θ-Al2O3 in C2/m, vacancy of O, charge -1, spin 1/2, on the O site with 3 Al at a mean 1.79 Å, about Cs symmetry, nucleus: Al with 5 O at 1.89 to 2.07 Å, with the most spin by r²SCAN on HSE06 geometries (remark: the isotropic part lacks core polarization) → ²⁷Al isotropic hyperfine coupling constant 787 MHz, ²⁷Al dipolar hyperfine coupling b (A_∥ = a_iso + 2b) 21.8 MHz
AlN (aluminium nitride), nitrogen antisite on the aluminum site (N_{Al}), charge -2, spin 1, about Cs symmetry, nucleus: Al with 4 N at 1.88 to 1.90 Å, 5.41 Å from the atom with the most spin, mean of 2 alike by r²SCAN on HSE06 geometries (remark: rough, as it's sensitive to the k-mesh; the isotropic part lacks core polarization) → ²⁷Al isotropic hyperfine coupling constant 3.80 MHz, ²⁷Al dipolar hyperfine coupling b (A_∥ = a_iso + 2b) 0.22 MHz